DFT (LDA) gives CoAgSn6 (space group R-3) an enthalpy of formation of 0.12 eV atom⁻¹.